{"formula": "one carbon atom introduced into the amorphous Ir45Ta55 structure", "case": "in one cell, at the highest saddle of the easiest endless path, with nearby atoms Ir 1.99, Ta 2.06, Ta 2.12 Å away", "xc": "r2SCAN", "remark": "a learned potential made the glass", "C net atomic charge (Bader partitioning) [e]": -1.13, "estimated partial volume per C atom [Å^3]": 7.0, "greatest distance moved by a host atom (one of the iridium atoms) [angstrom]": 0.42}